| Compound | Symmetry | Functional | Cell volume per atom [Å3/atom] |
|---|---|---|---|
| barium copper sulfur fluoride (BaCuSF) | #129 | r2SCAN meta-GGA | 19.0 |